Calculated properties

Q: What does r²SCAN+rVV10 give for a shorted metal-ferroelectric-metal structure of Pca2_1 Hf₀.₅Zr₀.₅O₂(001) with Mo(110) as top and bottom electrodes (8 cation planes thick, ordered alloy, bcc Mo strained to fit the film, abrupt single-domain model, polarization counted from cubic fluorite, with 1/2 O removed for each outermost cation at its top interface, polarized away from the top interface) (remark: not checked against measurements)?
A: The out-of-plane electric field in the film (negative if it opposes the polarization) is 0.6 MV/cm.

Q: What does RPBE on r²SCAN+rVV10 geometries give for a shorted metal-ferroelectric-metal structure of Pca2_1 HfO₂(111) with Ru(0001) as top and bottom electrodes (hcp ruthenium constrained to the film's in-plane cell, film 8 cationic layers thick, one domain, sharp interfaces, polarization defined against the cubic fluorite parent) (remark: not checked against measurements)?
A: The out-of-plane electric field in the film (negative if it opposes the polarization) is 1.1 MV/cm.

Task: estimate the PBEsol on r²SCAN+rVV10 geometries result for a shorted capacitor of polar (Pca21) HfO2 (001) between Mo(110) electrodes (8 cation planes thick, bcc Mo strained to fit the film, abrupt single-domain model, polarization counted from cubic fluorite, with 1 O removed for each outermost cation at its top interface, polarized away from the top interface) (remark: not checked against measurements).
Answer: out-of-plane electric field in the film (negative if it opposes the polarization) 4.0 MV/cm

Q: What does LDA on r²SCAN+rVV10 geometries give for a shorted Ir(110)/t-Hf₀.₅Zr₀.₅O₂(100) (P42/nmc)/Ir(110) capacitor (8 cation planes thick, ordered alloy, clamped to the polar phase's lattice, pseudocubic indices, fourfold axis in the plane along the polar phase's long axis, fcc Ir strained to fit the film, abrupt single-domain model) (remark: not checked against measurements)?
A: The out-of-plane electric field in the film (magnitude) is 0.0 MV/cm.

Task: estimate the r²SCAN+rVV10 result for a shorted capacitor of wurtzite Zn0.67Mg0.33O (0001) between Cu(111) electrodes (8 cation planes thick, ordered alloy with zigzag chains of the rarer cation, fcc Cu strained to fit the film, abrupt single-domain model) (remark: not checked against measurements; a band edge is near the Fermi level in r2SCAN+rVV10, so carriers may spill into the film).
Answer: out-of-plane electric field in the film (negative if it opposes the polarization) 1.7 MV/cm

Task: estimate the r²SCAN+rVV10 result for a shorted capacitor of polar (Pca21) ZrO2 (001) between Mo(110) electrodes (8 cation planes thick, bcc Mo strained to fit the film, abrupt single-domain model, polarization counted from cubic fluorite, with 1/2 H added for each outermost cation at its top interface, polarized away from the top interface) (remark: not checked against measurements).
Answer: out-of-plane electric field in the film (negative if it opposes the polarization) -0.9 MV/cm

Q: What does LDA on r²SCAN+rVV10 geometries give for a wurtzite Zn₀.₆₇Mg₀.₃₃O(0001) capacitor with short-circuited Ta(110) electrodes (d = 8 cation planes, chain-ordered alloy (zigzag chains of the minority cation), bcc Ta with in-plane lattice fixed to the film's, single domain) (remark: not checked against measurements; an interface reacted; carriers spilled into the film in r2SCAN+rVV10, so barriers and fields reflect a pinned band edge, not the interface)?
A: The out-of-plane electric field in the film (negative if it opposes the polarization) is 0.2 MV/cm.

Task: estimate the PBEsol on r²SCAN+rVV10 geometries result for a shorted capacitor of monoclinic (P21/c) Hf0.5Zr0.5O2 (001) between RuAl(110) electrodes (8 cation planes thick, ordered alloy, clamped to the polar phase's lattice, twofold axis a along the polar phase's long axis, CsCl-type RuAl strained to fit the film, abrupt single-domain model) (remark: not checked against measurements).
Answer: out-of-plane electric field in the film (magnitude) 0.0 MV/cm

Q: What does PBEsol on r²SCAN+rVV10 geometries give for a wurtzite Al₀.₆₇Sc₀.₃₃N(0001) capacitor with short-circuited Mo(110) electrodes (8 cation planes thick, ordered alloy with zigzag chains of the rarer cation, bcc Mo strained to fit the film, abrupt single-domain model, with Nb in place of the metal of the electrode's first plane at its top interface, polarized toward the top interface) (remark: not checked against measurements)?
A: The out-of-plane electric field in the film (negative if it opposes the polarization) is 1.6 MV/cm.

Q: What does RPBE on r²SCAN+rVV10 geometries give for a slab of Pca2_1 Hf₀.₅Zr₀.₅O₂(111) in contact on both sides with the (111) surface of short-circuited platinum electrodes (6 cation planes thick, ordered alloy, fcc Pt strained to fit the film, abrupt single-domain model, polarization counted from cubic fluorite, with 1 O added for each outermost cation at its top interface, polarized away from the top interface) (remark: not checked against measurements; an electrode reconstructed)?
A: The out-of-plane electric field in the film (negative if it opposes the polarization) is -4.0 MV/cm.

Task: estimate the RPBE on r²SCAN+rVV10 geometries result for a polar tetragonal (P4mm) BaTiO₃(001) slab between the (001) faces of two short-circuited platinum electrodes (17 cation planes thick, ending in BaO, fcc Pt strained to fit the film, abrupt single-domain model, with La in place of all the outermost cations at its top interface, polarized away from the top interface, reached by spontaneous reversal from the opposite polarity) (remark: not checked against measurements).
Answer: out-of-plane electric field in the film (negative if it opposes the polarization) 0.3 MV/cm

Task: estimate the LDA on r²SCAN+rVV10 geometries result for a shorted TiC/PbZr₀.₅Ti₀.₅O₃/TiC ferroelectric capacitor (tetragonal P4mm film, all layers (001)-oriented) (16 cation planes thick, ending in (Zr,Ti)O2 below and PbO above, ordered alloy, rock-salt TiC strained to fit the film, abrupt single-domain model, polarized toward the top interface) (remark: not checked against measurements; the electrode is strained by up to 7.7%; carriers spilled into the film in r2SCAN+rVV10, so barriers and fields reflect a pinned band edge, not the interface).
Answer: out-of-plane electric field in the film (negative if it opposes the polarization) -3.0 MV/cm